At the r2SCAN meta-GGA level, the N<sub>i</sub> defect in iridium (Ir) in Fm-3m (lowest-energy site, N coordinated by 4 Ir) (remark: rough, from a coarse k-mesh) shows a defect relaxation volume of 11.4 Å³.

At the optB88-vdW//r2SCAN+rVV10 level, the reaction C3H7ClSi* → C3H7* + ClSi* at a full inhibitor layer of trichloro(propyl)silane (bound by Si(nPr)Cl3 → SiC3H7Cl* + 2 Cl*; 1.3 per nm²) on bare Ru(0001) (1.57 nm² cell) (remark: r2SCAN+rVV10 missed its lab check on layers' densities and losses; a higher saddle may lie on the way; an unconfirmed saddle) shows an energy barrier of 0.77 eV.

At the DD-PBE0 on HSE06 geometries level, the V<sub>C</sub> defect in carbon (C) in Fd-3m (charge -1, spin 3/2, about Td symmetry, nucleus: C with 4 C at 1.50 to 1.55 Å, 1.5 Å from the atom with the most spin, mean of 12 alike) shows an isotropic ¹³C hyperfine coupling constant of -5.40 MHz, a b(¹³C) (where A∥ = a + 2b) of 0.77 MHz and a Voronoi spin population of the atom of 0.002 electrons.

At the RPBE-D3//r2SCAN+rVV10 level, atomic H adsorbate on non-crystalline InGaZnO<sub>4</sub> with 6.9 OH per nm² (adsorbate density 0.86 nm^-2) (remark: not checked against measurements; a self-trapped state could be lower; the gap nearly closes, so it's sensitive to the cell and method; one small patch, and a learned potential made the glass; the surface is metastable, as it has a lower form; a bond of the surface opens) shows an adsorption energy, negative when adsorption is favourable of -2.68 eV and an adsorption energy relative to ½ H<sub>2</sub> of -0.39 eV.

At the PBE0-D3(BJ)//ωB97X-D3(BJ) level, the gas-phase ion-pair formation e⁻ + Hf(NEtMe)2 → Hf(NEtMe)⁺ + NEtMe⁻ + e⁻ (remark: not checked against measurements) shows a minimum energy thermochemically required for the reaction at 0 K of 9.00 eV.

According to PBEsol on HSE06 geometries, N on O's site next to N on O's site in monoclinic HfO2 in P21/c (charge +3, spin 1/2, on the O site with 3 Hf at a mean 2.08 Å and the O site with 3 Hf at a mean 2.08 Å, about C1 symmetry, nucleus: O with 4 Hf at 2.11 to 2.29 Å, 2.81 Å from the atom with the most spin) has a Fermi contact hyperfine coupling a<sub>iso</sub> of ¹⁷O of -2.63 MHz, a ¹⁷O dipolar hyperfine coupling T (A∥ = a<sub>iso</sub> + 2T) of -2.65 MHz, a ¹⁷O quadrupole coupling constant of 0.90 MHz and a Voronoi spin population of the atom of 0.019 electrons.

At the binary-encounter-Bethe (BEB) theory on Hartree-Fock orbitals with an ωB97M-V threshold level, gaseous Ge(OMe) (name: methoxogermanium) (remark: not checked against measurements) shows a Maxwellian electron-impact ionization rate coefficient at T<sub>e</sub> = 2 eV of 8.8e-16 m³/s, a Maxwellian electron-impact ionization rate coefficient at T<sub>e</sub> = 3 eV of 4.1e-15 m³/s, a Maxwellian electron-impact ionization rate coefficient at T<sub>e</sub> = 5 eV of 1.7e-14 m³/s and a Maxwellian electron-impact ionization rate coefficient at T<sub>e</sub> = 10 eV of 6.8e-14 m³/s.

At the scalar-relativistic LDA level, an isolated pair of neutral Ge and Rh atoms (lowest electronic state found, head-on collision, by centre-of-mass energy) (remark: not checked against measurements) shows a r<sub>min</sub>(E = 1 eV) of 1.630 Å, a r<sub>min</sub>(E = 3 eV) of 1.584 Å, a r<sub>min</sub>(E = 10 eV) of 1.476 Å, a r<sub>min</sub>(E = 30 eV) of 1.313 Å, a r<sub>min</sub>(E = 100 eV) of 1.088 Å and a r<sub>min</sub>(E = 300 eV) of 0.857 Å.

At the ωB97M-V/SMD//B3LYP-D4 level, the reaction of H<sub>3</sub>O⁺(aq) with the SiO<sub>2</sub> model cluster Si(OH)<sub>2</sub>F-OSiH<sub>3</sub> that hydrolyzes the Si–O bond (microsolvated by 2 extra waters, 1 mol/L etchant, associative route) (remark: this method missed its lab check; the vibrations don't confirm a saddle; probably too high, as the hydronium must stay beside the bond) shows a relative electronic energy of TS2 (H transfer, separated reactants as zero) of 15.0 kJ/mol.

According to r2SCAN+rVV10 on r2SCAN geometries, borosilicate glass with four B for every 15 Si, containing one interstitial Ru atom (E<sub>F</sub> at midgap) (remark: not checked against measurements; the glass is a bond-switching model) has a preferred charge state of 1 e.

At the DFT-LDA level, perovskite SrTiO3 with 1 Mg for Ti and 1 O vacancy in 4 formula units (lowest arrangement found, stress-free, space group Pm, pseudocubic axes a ≤ b ≤ c, single domain at 0 K and fixed strain) (remark: the same calculation in r2SCAN+rVV10 missed its lab check; the cell is polar, so this may be a frozen ferroelectric's response; omits the quantum motion that keeps real SrTiO3 non-polar) shows a secant permittivity along c between ±1 MV/cm of 121, an electric polarisation induced by a 1 MV/cm field in the less polarisable sense of the c axis of 7.52 μC cm⁻², a stored energy density at 1 MV/cm along c (stiffer field polarity) of 3.16 J/cm³, an induced dipole moment per unit volume at 1 MV/cm along +c or −c, whichever is dielectrically softer of 13.65 μC cm⁻² and an electrostatic energy density stored under a field of 1 MV/cm applied in the softer sense of the c axis of 5.51 J/cm³.

According to r2SCAN meta-GGA, wz-AlN:Sr,Sn with 4.17% Sr and 4.17% Sn as percentages of all cation sites (cell and ions relaxed to zero stress, one Al<sub>44</sub>Sr<sub>2</sub>Sn<sub>2</sub>N<sub>48</sub> SQS cell, single ferroelectric domain) (remark: not checked against measurements) has an e<sub>33</sub> of 1.51 C m⁻², an e<sub>31</sub> of -0.54 C m⁻², an e<sub>15</sub> of -0.35 C m⁻² and an e31,f of -1.00 C m⁻².

At the rev-vdW-DF2 level, adsorbed MoI<sub>2</sub> on Si-terminated tetragonal MoSi<sub>2</sub>(112) (remark: this method missed its lab check) shows an energy of formation from Mo(s), HI(g) and H<sub>2</sub>(g) of -3.35 eV.

According to HSE06 hybrid DFT, the Fe<sub>i</sub> defect in 4H-silicon carbide in P6<sub>3</sub>mc (4H polytype, charge 0, spin 1, about C3v symmetry, nucleus: Si with 4 C at 1.85 to 2.05 Å and 1 Fe at 2.21 Å, 2.21 Å from the atom with the most spin, mean of 3 alike) has a Voronoi spin population of the atom of 0.005 electrons, a s contribution to the site's PAW-sphere spin magnetisation of -0.003 electrons, a net p-electron spin within the atom's projector augmented-wave sphere of -0.004 electrons and an integrated d spin density inside the atomic PAW sphere of 0.005 electrons.

According to rev-vdW-DF2, the reaction NbCp(CO)3* → Nb(CO)3* + (Cp)* on Si-terminated NbSi2(10-12) (remark: the saddle has no imaginary mode on a rigid slab; the surface itself rearranges; the barrier may be too low, as DFT didn't follow the whole path; the barrier may be far too high, as the path may not begin at the reactant's lowest pose; DFT didn't follow the whole path) has a transition-state Nb–C bond length for the bond being broken of 3.29 Å, a transition-state net Bader charge of the adsorbate of -1.93 e and a zero-point energy correction to the forward activation energy of -0.10 eV.

At the DFT-LDA level, Be-substituted polar orthorhombic Hf<sub>0.5</sub>Zr<sub>0.5</sub>O<sub>2</sub> with Be on 3.12% of cation sites and 1.56% of the O sites vacant to compensate it (coherently strained (111) film, 0% biaxial, disorder represented by one Zr<sub>16</sub>Hf<sub>15</sub>BeO<sub>63</sub> quasirandom cell, single ferroelectric domain, 1-axis long, 3-axis parallel to the fluorite-referenced polarization) (remark: not checked against measurements) shows a stiffness matrix element C11 of 383 GPa, a stiffness matrix element C22 of 386 GPa, a stiffness matrix element C33 of 370 GPa, a stiffness matrix element C23 of 127 GPa, a stiffness matrix element C13 of 121 GPa and a stiffness matrix element C12 of 153 GPa.

According to LAK on r2SCAN geometries, an In atom (bonded to 6 O; 3.53 Å from the defect) at an O vacancy (charge 0; the missing O was bonded to 1 In and 2 Ga; nearest metals Ga at 1.4 Å, In at 1.9 Å, Ga at 2.0 Å, In at 3.5 Å and In at 3.6 Å) in amorphous InGaZnO_x (In/Ga/Zn molar ratio 4/1/1) (remark: such values missed their lab check, which had only other elements; a learned potential made the glass) has a ¹¹⁵In C_Q of -91 MHz.

According to r2SCAN+rVV10, IL-type (ilmenite) AgTaO<sub>3</sub> (stress σ = 0) (remark: not checked against measurements; the ilmenite-type cell's phonons weren't tested) has an energy relative to perovskite of 214.3 meV per formula unit.

According to r2SCAN+rVV10//rev-vdW-DF2, CHOH adsorbed on Si-terminated C49-TiSi2(021) (axes a < c < b) (remark: the same calculation in rev-vdW-DF2 missed its lab check) has a ΔE<sub>form</sub> with CH<sub>4</sub>, H<sub>2</sub>O and H<sub>2</sub> gases as the energy reference of 1.64 eV.

According to r2SCAN-D4//ωB97X-D3(BJ), the insertion channel of the gas-phase SiH<sub>2</sub> + SiF<sub>4</sub> reaction leading to SiH<sub>2</sub>FSiF<sub>3</sub> (remark: the same calculation in ωB97M-V missed its lab check on activation energies) has a 298 K activation enthalpy for the singlet channel measured from the separated-reactant asymptote of -6.8 kJ/mol.

At the ωB97M-V//ωB97X-D3(BJ) level, the prereaction complex for Al(CH<sub>3</sub>)<sub>3</sub>(g) + SiH(OSiH<sub>3</sub>)<sub>3</sub>(g) → AlH(CH<sub>3</sub>)<sub>2</sub>(g) + Si(CH<sub>3</sub>)(OSiH<sub>3</sub>)<sub>3</sub>(g) (singlet; second reactant: a molecular model of a hydride; surface modeled: silica) (remark: not checked against measurements) shows a 298 K enthalpy referenced to the isolated reactants of -60.1 kJ/mol.

At the DD-RSH-CAM level, the W<sub>Cd</sub> defect in zinc blende cadmium sulfide in F-43m (remark: a further charge may be stable) shows a lowest stable charge state q of 0.00 e.

According to PBE0-D3(BJ)//ωB97X-D3(BJ), the gas-phase dissociative electron attachment e⁻ + GeEtCl3 → GeCl3⁻ + C2H5 (remark: not checked against measurements) has a minimum energy thermochemically required for the reaction at 0 K of -0.61 eV.

At the r2SCAN+rVV10 level, the etch step (*Si)SiCl3 + HF(g) + H2O(g) → *SiH + H2O(g) + SiCl3F(g) (HF breaking the last Si-Si back bond, with H2O as the proton's relay) on Si(111) with one H bonded to every outermost Si atom (1.15 nm² slab cell) (remark: the saddle covers only a later part of the step) shows a difference in zero-point energy between the transition state and the adsorbed state (TS minus adsorbed) of -0.03 eV and a zero-point energy correction to the transition-state energy, relative to the separated reactants of 0.12 eV.

According to ωB97M-V//ωB97X-D3(BJ), the gas-phase dissociation MoCl2(OMe)⁺ → MoCl2⁺ + OCH3 (remark: not checked against measurements) has an energy change on dissociation at 0 K of 4.41 eV.

At the optB88-vdW//r2SCAN+rVV10 level, the reaction Mo(MeCp)(CO)2(NO) → Mo(MeCp)(CO)(NO)* + CO* (Mo(MeCp)(CO)2(NO) = dicarbonyl(methylcyclopentadienyl)(nitrosyl)molybdenum) on TiN (100), bare (in-plane cell area 1.16 nm²) (remark: r2SCAN+rVV10 missed its lab check on barriers) shows an E<sub>a</sub> from the adsorbed state of 1.11 eV and a ΔE<sub>TS</sub> (vs. separated reactants) of -1.47 eV.

According to r2SCAN meta-GGA, the As<sub>Si</sub>-F<sub>O</sub> associate in α-quartz silica in P3<sub>2</sub>21 (ground-state configuration in each charge state) (remark: the pair may not be bound; not checked against measurements) has a (0/+2) CTL above the VBM of 0.89 eV, a rate of change with pressure of E<sub>T</sub> − E<sub>V</sub> for the (+2/0) level of 122 meV/GPa and a shift per unit pressure of the (+2/0) trap depth measured from the conduction band edge, E<sub>C</sub> − E<sub>T</sub> of -29 meV/GPa.

According to r2SCAN-D4/SMD//B3LYP-D4, the oxidation of the Si–Ge bond in the SiGe cluster model Si(SiH<sub>3</sub>)<sub>2</sub>(OH)-GeH<sub>3</sub> by HO<sub>2</sub>⁻ in water (reactants plus 3 explicit H2O, etchant conc. 1 M, multistep oxidative route) (remark: this method missed its lab check; the change with temperature is unreliable; ωB97M-V's barriers for Ge and SiGe are far above those from measured etch rates) has a log10(k<sub>Eyring</sub>/s⁻¹) per bond at 80 °C with 1 mol/L etchant of 8.6.

At the HSE06+D3(BJ)//r2SCAN+rVV10 level, a 2-atom Cu cluster on Ge(100)-(2×1):H with one H on each dimer atom (minimum-energy configuration found, non-reacted with the surface) (remark: the same calculation in r2SCAN+rVV10 missed its lab check; an atom lies within the surface; includes the cost of raising sunken adatoms to the surface; rests on an intact structure that is metastable against reacting with the surface) shows an energy gain per atom on clustering of isolated adatoms (positive if clustering is favorable) of 0.53 eV and an energy to remove one atom from the cluster as an isolated adatom of 1.07 eV.

At the transition-state theory on HSE06-D3(BJ)//r2SCAN+rVV10 level, tetrakis(dimethylamido)hafnium adsorbed on a full inhibitor layer of (dimethylamino)trimethylsilane (bound by SiMe3(NMe2) + H* → SiC3H9* + C2H7N; 2.7 per nm²) on amorphous MoO3 with 4.1 OH per nm² (a model of molybdenum's native oxide) (1.46 nm² cell) (remark: not checked against measurements; one patch of a glass that a learned potential made; with estimated vibrations) shows an Arrhenius E<sub>des</sub> for intact molecular desorption at 250 °C of 0.76 eV, a log10 of the first-order rate constant for molecular desorption in s⁻¹ at 150 °C of 10.0, a log10 of the first-order rate constant for molecular desorption in s⁻¹ at 250 °C of 11.8 and a log10 of the first-order rate constant for molecular desorption in s⁻¹ at 350 °C of 12.9.

According to HSE06 hybrid DFT, interstitial Ru in rhombohedral Sb2Te3 in R-3m (with the pure elements as reservoirs) (remark: an unsure finite-size correction; a lower state may be missing; a hybrid suits this metal reservoir poorly; not checked against measurements) has a defect formation energy at mid-gap of 1.14 eV, a favoured charge state with the Fermi energy at the middle of the band gap of -2 e, a defect formation energy at the valence band maximum (q = +1) of 0.97 eV and a defect formation energy at the valence band maximum (q = -2) of 1.57 eV.

According to r2SCAN+rVV10//rev-vdW-DF2, the CNH<sub>2</sub> adsorbate on the Si/Ti-terminated Ti<sub>5</sub>Si<sub>3</sub>(0001) facet (remark: the same calculation in rev-vdW-DF2 missed its lab check; run without spin, with rev-vdW-DF2's change with spin added; the program warned about an electronic state) has a ΔE<sub>form</sub> with CH<sub>4</sub>, NH<sub>3</sub> and H<sub>2</sub> gases as the energy reference of 0.35 eV.